[transition-state theory with Eckart tunneling on ωB97M-V//ωB97X-D3(BJ)] gas-phase abstraction Rh(C2H4)2(acac) + CH3 → Rh(CH3C(O)CHC(CH2)O)(C2H4)2 + CH4, acac: acetylacetonate (remark: not checked against measurements): log₁₀[k∞(100 °C)/(cm³ molec⁻¹ s⁻¹)] = -17.6, log₁₀[k∞(200 °C)/(cm³ molec⁻¹ s⁻¹)] = -16.7, log₁₀[k∞(300 °C)/(cm³ molec⁻¹ s⁻¹)] = -16.0, log₁₀[k∞(400 °C)/(cm³ molec⁻¹ s⁻¹)] = -15.5
[transition-state theory with Eckart tunneling on CCSD(T)//ωB97X-D3(BJ)] gas-phase abstraction from ScCl3 by SiH3 to form ScCl2 and SiH3Cl (remark: not checked against measurements; in ωB97M-V at 300 °C it's limited by the products' separation, so only an upper bound; overstated, as the saddle lies below the reactants; its basis overbinds saddles with such heavy atoms, so the barrier is probably too low): log₁₀[k∞(100 °C)/(cm³ molec⁻¹ s⁻¹)] = -18.8, log₁₀[k∞(200 °C)/(cm³ molec⁻¹ s⁻¹)] = -16.9, log₁₀[k∞(300 °C)/(cm³ molec⁻¹ s⁻¹)] = -15.7, log₁₀[k∞(400 °C)/(cm³ molec⁻¹ s⁻¹)] = -14.8
[transition-state theory with Eckart tunneling on PW6B95-D3(BJ)//ωB97X-D3(BJ)] gas-phase ligand exchange Mo(CH2CHCH2)Cp(CO)2 + SiH2Cl2 → MoCpCl(CO)2 + SiH2ClCH2CHCH2 (remark: not checked against measurements; part of the path wasn't followed, so the barrier may be higher): log₁₀[k∞(100 °C)/(cm³ molec⁻¹ s⁻¹)] = -36.2, log₁₀[k∞(200 °C)/(cm³ molec⁻¹ s⁻¹)] = -31.8, log₁₀[k∞(300 °C)/(cm³ molec⁻¹ s⁻¹)] = -28.9, log₁₀[k∞(400 °C)/(cm³ molec⁻¹ s⁻¹)] = -26.9
[transition-state theory with Eckart tunneling on ωB97M-V//ωB97X-D3(BJ)] the gas-phase ligand exchange MoOCl4 + AlH(CH3)2 → MoH(O)Cl3 + Al(CH3)2Cl (remark: not checked against measurements; in ωB97M-V at 300 °C it's limited by collisions, so only an upper bound; a lower saddle may exist; overstated, as the saddle lies below the reactants): log₁₀[k∞(100 °C)/(cm³ molec⁻¹ s⁻¹)] = -9.5, log₁₀[k∞(200 °C)/(cm³ molec⁻¹ s⁻¹)] = -9.4, log₁₀[k∞(300 °C)/(cm³ molec⁻¹ s⁻¹)] = -9.4, log₁₀[k∞(400 °C)/(cm³ molec⁻¹ s⁻¹)] = -9.4
[transition-state theory with Eckart tunneling on PW6B95-D3(BJ)//ωB97X-D3(BJ)] the gas-phase abstraction Co(acac)2 + H → Co(CH3C(O)CHC(CH2)O)(acac) + H2, acac: acetylacetonate (remark: not checked against measurements): log₁₀[k∞(100 °C)/(cm³ molec⁻¹ s⁻¹)] = -12.9, log₁₀[k∞(200 °C)/(cm³ molec⁻¹ s⁻¹)] = -12.4, log₁₀[k∞(300 °C)/(cm³ molec⁻¹ s⁻¹)] = -12.0, log₁₀[k∞(400 °C)/(cm³ molec⁻¹ s⁻¹)] = -11.7
[transition-state theory with Eckart tunneling on CCSD(T)//ωB97X-D3(BJ)] vapor-phase conversion of IrCl(CO)2 into Ir(SiH2Cl)Cl2(CO)2 via SiH2Cl2 oxidative addition (remark: the same calculation in ωB97M-V missed its lab check on rates; overstated, as the saddle lies below the reactants; may be far slower at low pressure; its basis overbinds saddles with such heavy atoms, so the barrier is probably too low): log₁₀[k∞(100 °C)/(cm³ molec⁻¹ s⁻¹)] = -12.2, log₁₀[k∞(200 °C)/(cm³ molec⁻¹ s⁻¹)] = -13.0, log₁₀[k∞(300 °C)/(cm³ molec⁻¹ s⁻¹)] = -13.4, log₁₀[k∞(400 °C)/(cm³ molec⁻¹ s⁻¹)] = -13.7
[transition-state theory with Eckart tunneling on ωB97M-V//ωB97X-D3(BJ)] gas-phase reaction RuO4 + B(OH)(OSiH3)2 → RuO3(OB(OSiH3)2)(OH), second reactant: a molecular model of boron's hydroxyl; surface modeled: silica (remark: not checked against measurements): log₁₀[k∞(100 °C)/(cm³ molec⁻¹ s⁻¹)] = -31.9, log₁₀[k∞(200 °C)/(cm³ molec⁻¹ s⁻¹)] = -28.3, log₁₀[k∞(300 °C)/(cm³ molec⁻¹ s⁻¹)] = -25.8, log₁₀[k∞(400 °C)/(cm³ molec⁻¹ s⁻¹)] = -24.1
[transition-state theory with Eckart tunneling on ωB97M-V//ωB97X-D3(BJ)] gas-phase reaction SiCl(CH3)3 + cyclo[NHSiH2NHSiH2] → Si(CH3)3(cyclo[NSiH2NHSiH2]) + HCl, second reactant: a molecular model of a silazane ring of two Si; surface modeled: silicon nitride (remark: not checked against measurements; a structure keeps a stray imaginary mode): log₁₀[k∞(100 °C)/(cm³ molec⁻¹ s⁻¹)] = -30.7, log₁₀[k∞(200 °C)/(cm³ molec⁻¹ s⁻¹)] = -27.5, log₁₀[k∞(300 °C)/(cm³ molec⁻¹ s⁻¹)] = -25.4, log₁₀[k∞(400 °C)/(cm³ molec⁻¹ s⁻¹)] = -23.9
[transition-state theory with Eckart tunneling on r²SCAN-D4//ωB97X-D3(BJ)] bimolecular gas-phase exchange MoCl5 + SiH2I2 → MoCl4I + SiH2ClI (remark: not checked against measurements): log₁₀[k∞(100 °C)/(cm³ molec⁻¹ s⁻¹)] = -24.7, log₁₀[k∞(200 °C)/(cm³ molec⁻¹ s⁻¹)] = -22.9, log₁₀[k∞(300 °C)/(cm³ molec⁻¹ s⁻¹)] = -21.6, log₁₀[k∞(400 °C)/(cm³ molec⁻¹ s⁻¹)] = -20.7
[transition-state theory with Eckart tunneling on r²SCAN-D4//ωB97X-D3(BJ)] bimolecular gas-phase exchange PtCl2(CO)2 + Zn(C2H5)2 → Pt(C2H5)Cl(CO)2 + Zn(C2H5)Cl (remark: not checked against measurements): log₁₀[k∞(100 °C)/(cm³ molec⁻¹ s⁻¹)] = -17.8, log₁₀[k∞(200 °C)/(cm³ molec⁻¹ s⁻¹)] = -17.4, log₁₀[k∞(300 °C)/(cm³ molec⁻¹ s⁻¹)] = -17.1, log₁₀[k∞(400 °C)/(cm³ molec⁻¹ s⁻¹)] = -16.9
[transition-state theory with Eckart tunneling on ωB97M-V//ωB97X-D3(BJ)] bimolecular gas-phase exchange TiF4 + SiH2Cl2 → TiHF3 + SiHCl2F (remark: not checked against measurements): log₁₀[k∞(100 °C)/(cm³ molec⁻¹ s⁻¹)] = -27.9, log₁₀[k∞(200 °C)/(cm³ molec⁻¹ s⁻¹)] = -25.1, log₁₀[k∞(300 °C)/(cm³ molec⁻¹ s⁻¹)] = -23.2, log₁₀[k∞(400 °C)/(cm³ molec⁻¹ s⁻¹)] = -21.9
[transition-state theory with Eckart tunneling on r²SCAN-D4//ωB97X-D3(BJ)] gas-phase reaction WCl5 + cyclo[NHSiH2NHSiH2] → W(NHSiH2NHSiH2Cl)Cl4, second reactant: a molecular model of a silazane ring of two Si; surface modeled: silicon nitride (remark: not checked against measurements; a structure keeps a stray imaginary mode; overstated, as the saddle lies below the reactants; strong spin-orbit coupling is left out): log₁₀[k∞(100 °C)/(cm³ molec⁻¹ s⁻¹)] = -9.6, log₁₀[k∞(200 °C)/(cm³ molec⁻¹ s⁻¹)] = -10.0, log₁₀[k∞(300 °C)/(cm³ molec⁻¹ s⁻¹)] = -10.7, log₁₀[k∞(400 °C)/(cm³ molec⁻¹ s⁻¹)] = -11.4
[transition-state theory with Eckart tunneling on PW6B95-D3(BJ)//ωB97X-D3(BJ)] the gas-phase silylation Ta(CH3)3Cl2 + SiH4 → Ta(SiH3)(CH3)2Cl2 + CH4 (remark: not checked against measurements): log₁₀[k∞(100 °C)/(cm³ molec⁻¹ s⁻¹)] = -29.9, log₁₀[k∞(200 °C)/(cm³ molec⁻¹ s⁻¹)] = -26.4, log₁₀[k∞(300 °C)/(cm³ molec⁻¹ s⁻¹)] = -24.1, log₁₀[k∞(400 °C)/(cm³ molec⁻¹ s⁻¹)] = -22.4
[transition-state theory with Eckart tunneling on PBE0-D3(BJ)//ωB97X-D3(BJ)] gas-phase silylation Pt(CH3)3Cp + SiH4 → Pt(SiH3)(CH3)3 + CpH (remark: not checked against measurements): log₁₀[k∞(100 °C)/(cm³ molec⁻¹ s⁻¹)] = -30.5, log₁₀[k∞(200 °C)/(cm³ molec⁻¹ s⁻¹)] = -27.1, log₁₀[k∞(300 °C)/(cm³ molec⁻¹ s⁻¹)] = -24.9, log₁₀[k∞(400 °C)/(cm³ molec⁻¹ s⁻¹)] = -23.2
[transition-state theory with Eckart tunneling on PW6B95-D3(BJ)//ωB97X-D3(BJ)] the gas-phase ligand exchange MoH2Cp2 + AlCl3 → MoH2CpCl + AlCpCl2 (remark: not checked against measurements; the pair may be trapped as a complex): log₁₀[k∞(100 °C)/(cm³ molec⁻¹ s⁻¹)] = -31.2, log₁₀[k∞(200 °C)/(cm³ molec⁻¹ s⁻¹)] = -26.1, log₁₀[k∞(300 °C)/(cm³ molec⁻¹ s⁻¹)] = -23.5, log₁₀[k∞(400 °C)/(cm³ molec⁻¹ s⁻¹)] = -22.1
[transition-state theory with Eckart tunneling on r²SCAN-D4//ωB97X-D3(BJ)] gas-phase abstraction from ZnCl2 by CH3 to form ZnCl and CH3Cl: log₁₀[k∞(100 °C)/(cm³ molec⁻¹ s⁻¹)] = -23.4, log₁₀[k∞(200 °C)/(cm³ molec⁻¹ s⁻¹)] = -20.8, log₁₀[k∞(300 °C)/(cm³ molec⁻¹ s⁻¹)] = -19.2, log₁₀[k∞(400 °C)/(cm³ molec⁻¹ s⁻¹)] = -18.0
[transition-state theory with Eckart tunneling on r²SCAN-D4//ωB97X-D3(BJ)] the gas-phase oxidative addition RhCl(PF3) + SiH2Cl2 → Rh(SiH2Cl)Cl2(PF3) (remark: the same calculation in ωB97M-V missed its lab check on rates; in ωB97M-V at 300 °C it's limited by collisions, so only an upper bound; needs a change of spin, so may be far slower; overstated, as the saddle lies below the reactants; may be far slower at low pressure): log10 of the high-pressure rate constant k∞ (cm³ molecule⁻¹ s⁻¹) on the singlet potential energy surface at T = 100 °C = -9.6, log10 of the high-pressure rate constant k∞ (cm³ molecule⁻¹ s⁻¹) on the singlet potential energy surface at T = 200 °C = -9.5, log10 of the high-pressure rate constant k∞ (cm³ molecule⁻¹ s⁻¹) on the singlet potential energy surface at T = 300 °C = -9.5, log10 of the high-pressure rate constant k∞ (cm³ molecule⁻¹ s⁻¹) on the singlet potential energy surface at T = 400 °C = -9.5
[transition-state theory with Eckart tunneling on PW6B95-D3(BJ)//ωB97X-D3(BJ)] gas-phase reaction HfI4 + SiH(OSiH3)3 → Hf(Si(OSiH3)3)I3 + HI, second reactant: a molecular model of a hydride; surface modeled: silica (remark: not checked against measurements; another of the model's groups binds in the highest saddle, which may lie too low): log₁₀[k∞(100 °C)/(cm³ molec⁻¹ s⁻¹)] = -38.6, log₁₀[k∞(200 °C)/(cm³ molec⁻¹ s⁻¹)] = -33.7, log₁₀[k∞(300 °C)/(cm³ molec⁻¹ s⁻¹)] = -30.4, log₁₀[k∞(400 °C)/(cm³ molec⁻¹ s⁻¹)] = -28.1
[transition-state theory with Eckart tunneling on PW6B95-D3(BJ)//ωB97X-D3(BJ)] gas-phase reaction Hf(CH3)2Cp2 + SiCl(OSiH3)3 → Hf(CH3)Cp2Cl + Si(CH3)(OSiH3)3, second reactant: a molecular model of a chloride; surface modeled: silica (remark: not checked against measurements; part of the path wasn't followed, so the barrier may be higher): log₁₀[k∞(100 °C)/(cm³ molec⁻¹ s⁻¹)] = -33.0, log₁₀[k∞(200 °C)/(cm³ molec⁻¹ s⁻¹)] = -29.9, log₁₀[k∞(300 °C)/(cm³ molec⁻¹ s⁻¹)] = -27.9, log₁₀[k∞(400 °C)/(cm³ molec⁻¹ s⁻¹)] = -26.4
[transition-state theory with Eckart tunneling on r²SCAN-D4//ωB97X-D3(BJ)] vapor-phase conversion of Co(CO)2(NO) into Co(SiH3)2(CO)2(NO) via Si2H6 oxidative addition (remark: the same calculation in ωB97M-V missed its lab check on rates; spin-contaminated; overstated, as the saddle lies below the reactants; may be far slower at low pressure): log₁₀[k∞(100 °C)/(cm³ molec⁻¹ s⁻¹)] = -10.9, log₁₀[k∞(200 °C)/(cm³ molec⁻¹ s⁻¹)] = -11.7, log₁₀[k∞(300 °C)/(cm³ molec⁻¹ s⁻¹)] = -12.2, log₁₀[k∞(400 °C)/(cm³ molec⁻¹ s⁻¹)] = -12.6
[transition-state theory with Eckart tunneling on CCSD(T)//ωB97X-D3(BJ)] the gas-phase protolysis BBr3 + CH3OH → BBr2OCH3 + HBr (remark: the same calculation in ωB97M-V missed its lab check on rates; its basis overbinds saddles with such heavy atoms, so the barrier is probably too low): log₁₀[k∞(100 °C)/(cm³ molec⁻¹ s⁻¹)] = -15.9, log₁₀[k∞(200 °C)/(cm³ molec⁻¹ s⁻¹)] = -15.6, log₁₀[k∞(300 °C)/(cm³ molec⁻¹ s⁻¹)] = -15.3, log₁₀[k∞(400 °C)/(cm³ molec⁻¹ s⁻¹)] = -15.1
[transition-state theory with Eckart tunneling on PBE0-D3(BJ)//ωB97X-D3(BJ)] gas-phase reaction Si(CH3)3(OCH3) + Si(OH)3(Si(OH)3) → Si(CH3)3(Si(OH)3) + Si(OH)3(OCH3), second reactant: a molecular model of an oxygen vacancy, which is an Si-Si bond; surface modeled: silica (remark: not checked against measurements): log₁₀[k∞(100 °C)/(cm³ molec⁻¹ s⁻¹)] = -36.9, log₁₀[k∞(200 °C)/(cm³ molec⁻¹ s⁻¹)] = -32.8, log₁₀[k∞(300 °C)/(cm³ molec⁻¹ s⁻¹)] = -30.1, log₁₀[k∞(400 °C)/(cm³ molec⁻¹ s⁻¹)] = -28.2
[transition-state theory with Eckart tunneling on PBE0-D3(BJ)//ωB97X-D3(BJ)] the gas-phase abstraction SiHCl3 + H → SiCl3 + H2: log₁₀[k∞(100 °C)/(cm³ molec⁻¹ s⁻¹)] = -10.8, log₁₀[k∞(200 °C)/(cm³ molec⁻¹ s⁻¹)] = -10.7, log₁₀[k∞(300 °C)/(cm³ molec⁻¹ s⁻¹)] = -10.6, log₁₀[k∞(400 °C)/(cm³ molec⁻¹ s⁻¹)] = -10.5
[transition-state theory with Eckart tunneling on CCSD(T)//ωB97X-D3(BJ)] bimolecular gas-phase exchange CuCl + AlH(CH3)2 → CuH + Al(CH3)2Cl (remark: not checked against measurements; in ωB97M-V at 300 °C it's limited by collisions, so only an upper bound; overstated, as the saddle lies below the reactants; the pair may be trapped as a complex; its basis overbinds saddles with such heavy atoms, so the barrier is probably too low): log₁₀[k∞(100 °C)/(cm³ molec⁻¹ s⁻¹)] = -9.4, log₁₀[k∞(200 °C)/(cm³ molec⁻¹ s⁻¹)] = -9.4, log₁₀[k∞(300 °C)/(cm³ molec⁻¹ s⁻¹)] = -9.3, log₁₀[k∞(400 °C)/(cm³ molec⁻¹ s⁻¹)] = -9.3
[transition-state theory with Eckart tunneling on r²SCAN-D4//ωB97X-D3(BJ)] gas-phase abstraction Ru(cymene)(chd) + OH → Ru(cyclo[C(CH(CH3)2)CHCHC(CH2)CHCH])(chd) + H2O, chd: 1,3-cyclohexadiene, cymene: p-cymene (remark: not checked against measurements; overstated, as the saddle lies below the reactants): log₁₀[k∞(100 °C)/(cm³ molec⁻¹ s⁻¹)] = -9.3, log₁₀[k∞(200 °C)/(cm³ molec⁻¹ s⁻¹)] = -9.2, log₁₀[k∞(300 °C)/(cm³ molec⁻¹ s⁻¹)] = -9.2, log₁₀[k∞(400 °C)/(cm³ molec⁻¹ s⁻¹)] = -9.1
[transition-state theory with Eckart tunneling on PW6B95-D3(BJ)//ωB97X-D3(BJ)] gas-phase reaction SiCl3(CH2CH2CH3) + Si(OSiH3)3 → SiCl2(CH2CH2CH3) + SiCl(OSiH3)3, second reactant: a molecular model of an E′ centre, which is a threefold Si with an unpaired electron; surface modeled: silica (remark: not checked against measurements): log₁₀[k∞(100 °C)/(cm³ molec⁻¹ s⁻¹)] = -22.6, log₁₀[k∞(200 °C)/(cm³ molec⁻¹ s⁻¹)] = -21.4, log₁₀[k∞(300 °C)/(cm³ molec⁻¹ s⁻¹)] = -20.5, log₁₀[k∞(400 °C)/(cm³ molec⁻¹ s⁻¹)] = -19.9
[transition-state theory with Eckart tunneling on ωB97M-V//ωB97X-D3(BJ)] gas-phase reaction HfI4 + Si(OH)(OSiH3)3 → Hf(OSi(OSiH3)3)I3 + HI, second reactant: a molecular model of a lone silanol; surface modeled: silica (remark: not checked against measurements; another of the model's groups binds in the highest saddle, which may lie too low; overstated, as the saddle lies below the reactants): log₁₀[k∞(100 °C)/(cm³ molec⁻¹ s⁻¹)] = -15.2, log₁₀[k∞(200 °C)/(cm³ molec⁻¹ s⁻¹)] = -15.6, log₁₀[k∞(300 °C)/(cm³ molec⁻¹ s⁻¹)] = -15.9, log₁₀[k∞(400 °C)/(cm³ molec⁻¹ s⁻¹)] = -16.0
[transition-state theory with Eckart tunneling on PBE0-D3(BJ)//ωB97X-D3(BJ)] vapor-phase conversion of RhCl(CO) into Rh(C2H5)ClI(CO) via CH3CH2I oxidative addition (remark: the same calculation in ωB97M-V missed its lab check on rates; needs a change of spin, so may be far slower; overstated, as the saddle lies below the reactants; may be far slower at low pressure; backside and radical paths weren't searched): log10 of the high-pressure rate constant k∞ (cm³ molecule⁻¹ s⁻¹) on the singlet potential energy surface at T = 100 °C = -10.1, log10 of the high-pressure rate constant k∞ (cm³ molecule⁻¹ s⁻¹) on the singlet potential energy surface at T = 200 °C = -10.9, log10 of the high-pressure rate constant k∞ (cm³ molecule⁻¹ s⁻¹) on the singlet potential energy surface at T = 300 °C = -11.5, log10 of the high-pressure rate constant k∞ (cm³ molecule⁻¹ s⁻¹) on the singlet potential energy surface at T = 400 °C = -12.0
[transition-state theory with Eckart tunneling on r²SCAN-D4//ωB97X-D3(BJ)] the gas-phase reaction Hf(CH3)2Cp2 + SiF(OH)(OSiH3)2 → Hf(OSiF(OSiH3)2)(CH3)Cp2 + CH4, second reactant: a molecular model of a silanol beside a fluoride; surface modeled: silica (remark: not checked against measurements; overstated, as the saddle lies below the reactants): log₁₀[k∞(100 °C)/(cm³ molec⁻¹ s⁻¹)] = -18.8, log₁₀[k∞(200 °C)/(cm³ molec⁻¹ s⁻¹)] = -18.7, log₁₀[k∞(300 °C)/(cm³ molec⁻¹ s⁻¹)] = -18.6, log₁₀[k∞(400 °C)/(cm³ molec⁻¹ s⁻¹)] = -18.6
[transition-state theory with Eckart tunneling on r²SCAN-D4//ωB97X-D3(BJ)] the gas-phase oxidative addition Rh(acac) + H2O → RhH(acac)(OH), acac: acetylacetonate (remark: the same calculation in ωB97M-V missed its lab check on rates; a ground state's spin is unsure; needs a change of spin, so may be far slower; may be far slower at low pressure): log10 of the high-pressure rate constant k∞ (cm³ molecule⁻¹ s⁻¹) on the singlet potential energy surface at T = 100 °C = -9.3, log10 of the high-pressure rate constant k∞ (cm³ molecule⁻¹ s⁻¹) on the singlet potential energy surface at T = 200 °C = -9.3, log10 of the high-pressure rate constant k∞ (cm³ molecule⁻¹ s⁻¹) on the singlet potential energy surface at T = 300 °C = -9.7, log10 of the high-pressure rate constant k∞ (cm³ molecule⁻¹ s⁻¹) on the singlet potential energy surface at T = 400 °C = -10.2
[transition-state theory with Eckart tunneling on CCSD(T)//ωB97X-D3(BJ)] gas-phase abstraction from WCl5 by CH3 to form WCl4 and CH3Cl (remark: not checked against measurements; strong spin-orbit coupling is left out; its basis overbinds saddles with such heavy atoms, so the barrier is probably too low): log₁₀[k∞(100 °C)/(cm³ molec⁻¹ s⁻¹)] = -14.5, log₁₀[k∞(200 °C)/(cm³ molec⁻¹ s⁻¹)] = -14.0, log₁₀[k∞(300 °C)/(cm³ molec⁻¹ s⁻¹)] = -13.6, log₁₀[k∞(400 °C)/(cm³ molec⁻¹ s⁻¹)] = -13.3
[transition-state theory with Eckart tunneling on PW6B95-D3(BJ)//ωB97X-D3(BJ)] homogeneous gas-phase protolytic reaction between BCl3 and N2H4 producing BCl2NHNH2 and HCl (remark: the same calculation in ωB97M-V missed its lab check on rates): log₁₀[k∞(100 °C)/(cm³ molec⁻¹ s⁻¹)] = -15.1, log₁₀[k∞(200 °C)/(cm³ molec⁻¹ s⁻¹)] = -14.8, log₁₀[k∞(300 °C)/(cm³ molec⁻¹ s⁻¹)] = -14.6, log₁₀[k∞(400 °C)/(cm³ molec⁻¹ s⁻¹)] = -14.4